DFT results

Task: estimate the r²SCAN result for an O atom (bonded to 1 In and 2 Ga; 2.99 Å from the defect) at an O vacancy (charge 0; the missing O was bonded to 2 In and 1 Ga; nearest metals Ga at 1.6 Å, In at 2.0 Å, In at 2.6 Å, In at 2.9 Å and In at 3.7 Å) in amorphous ternary oxide containing indium and gallium in a mole ratio of 3 to 1 (remark: not checked against measurements; a learned potential made the glass; with the core hole its sign may differ).
Answer: O 1s XPS binding energy shift (initial-state approximation) referenced to the mean of all O sites in the defect-free film 0.32 eV and initial-state chemical shift of the O 1s XPS binding energy from the same atom's defect-free value -0.19 eV